DFT results

Calculations on trigonal W₂V₂SSe₇ (P3m1, No. 156) (on the lattice of W2Mo2SSe7) with TASK yield a magnetic moment of 0.2 Bohr magnetons per atom.